With optB88-vdW//rev-vdW-DF2, we obtain for the loss of one I atom from adsorbed MoOI3 to the Mo(110) surface, leaving MoOI2* and I*, at a silicon precoverage of 14.3 atoms per nm² (1.12 nm² surface supercell) (remark: the same calculation in rev-vdW-DF2 missed its lab check on clean surfaces' barriers) a forward barrier E_a,fwd, referenced to the adsorbed reactant of 0.48 eV and a change in transition-state energy from the clean surface, with both energies relative to the gas of 3.99 eV.